Calculated properties

Si(111) with a full monolayer of H, one bound to each top Si atom, surface Si atom (bonded to 2 Si, and to F and N of the adsorbate; 0.5 Å above the adsorbate-free surface's top heavy atom) beside reacted NF3 (split into F2N (on Si) and F (on Si)), coverage 0.87 per nm² by HSE06 ΔSCF on r2SCAN+rVV10 geometries (remark: other products may be lower) => Si 2p3/2 core ionization energy (relative to the vacuum level of the surface with no adsorbate, calibrated using one experimental peak) 105.84 eV, E_B(Si 2p3/2) − E_B(substrate Si 2p3/2) 1.78 eV